DFT results

YSc2InN4 (Pmmm, no. 47) was studied in r2SCAN, where its softest optical mode frequency at q = 0 (negative if unstable) equals 131.5 1/cm.
Within HSE06+D3(BJ), NbTeSe (P-3m1, no. 164) is found to have a softest optical mode frequency at q = 0 (negative if unstable) of 26.28 1/cm.